First-principles data

r²SCAN predicts that CuTi (Pm3̄m, cubic) (on the lattice of CuHf) has an elastic constant C12 of 57.48 GPa, an elastic constant C44 of 47.77 GPa, a largest spin moment on one atom of 0.728 μB, a Poisson's ratio (Hill average) of 0.302, a longitudinal speed of sound in a polycrystal of 4.441 km/s and a transverse speed of sound in a polycrystal of 2.363 km/s. Measurements on unstrained CuTi (amorphous) find a Poisson's ratio of 0.36 (293 K).
LDA gives MnFe₂In (P4/mmm, tetragonal) an elastic constant C12 of 164.1 GPa, an elastic constant C13 of 141.3 GPa, an elastic constant C33 of 177.8 GPa, an elastic constant C44 of 129.4 GPa, a largest spin moment on one atom of 2.257 μB and a magnetocrystalline anisotropy (positive for an easy axis) of 0.020 meV/atom.
rVV10 gives L12 UIn₃ (remark: not the ground state) an elastic constant C12 of 42.84 GPa, an elastic constant C44 of 44.92 GPa, a largest spin moment on one atom of 2.399 μB, a Poisson's ratio (Hill average) of 0.247, a longitudinal speed of sound in a polycrystal of 3.475 km/s and a transverse speed of sound in a polycrystal of 2.014 km/s. When it is measured, the ordered moment is 1 μB (AuCu3 type, for U, neutron diffraction or Mössbauer).
r²SCAN predicts that Sc₂CoGa (P4/mmm, tetragonal) has an elastic constant C12 of 60.16 GPa, an elastic constant C13 of 75.48 GPa, an elastic constant C33 of 116.1 GPa, an elastic constant C44 of 78.69 GPa, a largest spin moment on one atom of 1.480 μB and a Poisson's ratio (Hill average) of 0.259.